O-deficient site (V_O) with 2 F added, close to the a-HfO2/a-SiO2 interface, 1.5 Å deep in a-SiO2, measured from interface 1 | HSE06 hybrid DFT (remark: one site in one model; not checked against measurements) | passivation energy with respect to molecular F2 for EF at midgap of amorphous HfO2 (exothermic < 0) -8.15 eV | passivation energy, 2 HF in and H2 out, exothermic < 0, Fermi level at amorphous HfO2 mid-gap -2.34 eV